| Formula | Functional | Result |
|---|---|---|
| P4/nmm Bi2OS2(001) on Fm-3m BaO(100), fit 2 | r²SCAN+rVV10 with HSE06 band edges | VBM of Bi2OS2 relative to BaO -0.554 eV; CBM of Bi2OS2 relative to BaO -2.84 eV |
| tetragonal ThSiO4 (100) on an orthorhombic Cu2ZnSiS4 (010) substrate | r²SCAN+rVV10 | interface separation energy 0.936 J m-2; closest atomic contact across the interface 2.04 Å; interfacial dipole -0.227 eV |